Simulation summary

crystal  symmetry  system  functional  remark  result
CaAu₂Si₂  -  (100) thin film, ~11 Å thick, outermost Au replaced by Ag  OFR2  -  DOS within ~0.2 eV of EF 0.385 states/eV per atom
PtCu  Pmc2₁  (110) facet, 11.4 Å thin film  GGA-PBEsol  -  DOS within ~0.2 eV of EF 0.797 states/eV per atom
Ir₅Pt  Cmmm  -  r2SCAN+SOC  -  DOS within ~0.2 eV of EF 0.962 states/eV per atom
TaW4S8Se2  Cm  sheet, 1 layer  HISS  -  DOS within ~0.2 eV of EF 0.152 states/eV per atom
ScFeSi  I4/mmm  (100) facet, 3.8 Å thin film  r²SCAN  -  DOS within ~0.2 eV of EF 0.705 states/eV per atom; electron spin polarization in an energy window around EF -11.10 %; maximum local spin moment 3.128 μ_B
Au₂Sn  I4/mmm  (100) facet, 13.0 Å thin film  GGA-PBEsol  -  DOS within ~0.2 eV of EF 0.288 states/eV per atom
ordered ScSe₀.₅S₀.₅  R3m  (112̄0) facet, 10.9 Å thin film  GGA-PBEsol  -  DOS within ~0.2 eV of EF 0.596 states/eV per atom
YCoAl₂  Cmcm  (001) facet, 10.5 Å thin film  SOGGA  -  DOS within ~0.2 eV of EF 0.643 states/eV per atom
Cr2As  P4/nmm  (100) surface, 7.0 Å film  GGA-PBEsol  -  DOS within ~0.2 eV of EF 0.892 states/eV per atom; electron spin polarization in an energy window around EF 10.13 %; maximum local spin moment 3.016 μ_B
ScPtIn₂  I4/mmm  (100) facet, 6.7 Å thin film  LDA  doubtful  DOS within ~0.2 eV of EF 0.765 states/eV per atom
Pd₃CuGa₂  Ibam  (010) facet, 13.1 Å thin film  GGA-PBEsol  -  DOS within ~0.2 eV of EF 0.310 states/eV per atom
TiIrPt  P6₃/mmc  (101̄0) facet, 11.3 Å thin film  HSE03+SOC  -  DOS within ~0.2 eV of EF 0.479 states/eV per atom
Sr2Sn2Bi  Cmmm  (110) surface, 4.4 Å film  r2SCAN+SOC  -  DOS within ~0.2 eV of EF 1.124 states/eV per atom
IrPd₂Te₆  P3̄1m  (101̄0) facet, 6.2 Å thin film  LDA  -  DOS within ~0.2 eV of EF 0.819 states/eV per atom
KFeAs  P4/nmm  (100) facet, 9.6 Å thin film  GGA-PBEsol  -  DOS within ~0.2 eV of EF 0.689 states/eV per atom; electron spin polarization in an energy window around EF -18.15 %; maximum local spin moment 1.729 μ_B
Ca2AgIn  -  (100) film, about 10 Å thick ({110} on the underlying cubic axes), with Sr for the outermost Ca  vdW-DF2  doubtful  DOS within ~0.2 eV of EF 0.711 states/eV per atom
NiZnAl₄  I4₁/amd  (110) facet, 6.1 Å thin film  LDA  -  DOS within ~0.2 eV of EF 0.461 states/eV per atom
CoNi2Se4  C2/m  (001) surface, 10.6 Å film  HSEsol  -  DOS within ~0.2 eV of EF 0.472 states/eV per atom
Mg₄ScRh₅  P4/mmm  (110) facet, 6.6 Å thin film  LDA  -  DOS within ~0.2 eV of EF 0.942 states/eV per atom
zirconium monogermanide  Cmcm  -  vdW-DF-cx  -  DOS within ~0.2 eV of EF 0.354 states/eV per atom; mean carrier speed at the Fermi energy 3.933 10⁵ m/s
Ta₃Nb₂Fe  Cmmm  -  HSEsol  -  DOS within ~0.2 eV of EF 0.935 states/eV per atom; electron spin polarization in an energy window around EF 3.16 %; maximum local spin moment 2.795 μ_B
PtNi₂CuAl₄  P4mm  (110) facet, 4.1 Å thin film  r²SCAN  -  DOS within ~0.2 eV of EF 0.364 states/eV per atom
FeCoAl2  Fm-3m  (110) surface, 6.0 Å film  r²SCAN  -  DOS within ~0.2 eV of EF 0.646 states/eV per atom; electron spin polarization in an energy window around EF -38.32 %; maximum local spin moment 2.499 μ_B
Rh₂Sn  Pnma  (001) facet, 4.0 Å thin film  SOGGA  -  DOS within ~0.2 eV of EF 1.600 states/eV per atom